Within r²SCAN, the (103) surface of Sr5BiNi2O10 (I4/mmm) (ending in Ni over O) is found to have a work function of 3.39 eV.
Within r²SCAN, the (0001) surface of hexagonal ZrP (P63/mmc) (ending in half a plane of P over Zr) is found to have a work function of 5.21 eV.
MnCu4Sn (110) (F-43m) (MnCu2Sn termination above 2 Cu) was studied in r²SCAN, where its work function equals 4.40 eV.
Within r²SCAN, cubic Laves phase GdMg2 (100) (Gd termination above 2 Mg) is found to have a work function of 2.94 eV.
The (110) surface of Co3Ga2Ge (Cmmm) (ending in half a plane of Ge over Co) was studied in r²SCAN, where its work function equals 4.58 eV.
Ti3P-type Ta3Ge (100) (Ta termination above Ge and Ta) was studied in r²SCAN, where its work function equals 4.05 eV.
Within r²SCAN, Ti4N3 (110) (Cmmm) (N termination above 2 Ti) is found to have a work function of 5.26 eV.
Ca4PtZn3 (010) (Pmm2) (Ca2PtZn termination above Ca2Zn2) was studied in r²SCAN, where its work function equals 2.97 eV.